Ru(0001), with a full layer of H in fcc hollows, N atom (in C6H18N3Sn; bonded to 2 C and Sn, and to Ru of the surface) of reacted Sn(NMe2)4 (split into C6H18N3Sn (on Ru) and C2H7N (with H from the slab, with no bond to the surface)), coverage 0.99 per nm² / r2SCAN+rVV10 (remark: other products may be lower) / N-C bond distance 1.47 Å / N-Sn bond distance 2.27 Å / N(adsorbate)-Ru(surface) bond distance 2.33 Å / perpendicular height above the outermost heavy atom of the adsorbate-free substrate 2.5 Å
hydroxylated α-Al2O3(0001) slab carrying 15.3 bridging OH groups per square nanometer of surface, N atom (in C10H24MoN3; bonded to 2 C and Mo; accepting an H bond from O) of the adsorbed product of the step O-H* + Mo(NtBu)2(NMe2)2 → O-Mo(NtBu)2(NMe2)* + HNMe2, adsorbed at an areal density of 0.73/nm² / r2SCAN+rVV10 (remark: the product may have lower forms) / N-C bond distance 1.45 Å / N-Mo bond distance 1.99 Å / length of the hydrogen bond accepted from oxygen, measured between H and the acceptor 1.94 Å / perpendicular height above the outermost heavy atom of the adsorbate-free substrate 2.6 Å
α-cristobalite SiO2(101) surface with 4.9 single silanol groups per nm², N atom (in C10H23MoN3; bonded to C and Mo; accepting an H bond from O; one of 2 alike) of the adsorbed product of the step O-Mo(NtBu)2(NMe2)* + O → O-Mo(NtBu)2(NMeCH2)* + OH (earlier: Mo(NtBu)2(NMe2)2 binds at O-H and loses NMe2 as HNMe2), adsorbed at an areal density of 0.61/nm² / r2SCAN+rVV10 (remark: the product may have lower forms) / N-C bond distance 1.45 Å / N-Mo bond distance 1.78 Å / length of the hydrogen bond accepted from oxygen, measured between H and the acceptor 1.75 Å / perpendicular height above the outermost heavy atom of the adsorbate-free substrate 1.8 Å
4H-silicon carbide, nitrogen–titanium complex (N_i–Ti_Si), 4H structure, net charge -1, Cs-symmetric geometry / DFT (r2SCAN) / N–C bond length at the defect 1.378 Å / total magnetic moment (spin contribution) 0 Bohr magnetons
pristine W(110), N atom (in C2H6N; bonded to 2 C, and to 2 W of the surface) of the adsorbed product of the step SiMe3* → SiMe2* + Me* (earlier: SiMe3(NMe2) dissociates at its bond to NMe2), adsorbed at an areal density of 0.88/nm² / r2SCAN+rVV10 (remark: the product may have lower forms) / N-C bond distance 1.47 Å / N(adsorbate)-W(surface) bond distance 2.21 Å / perpendicular height above the outermost heavy atom of the adsorbate-free substrate 1.8 Å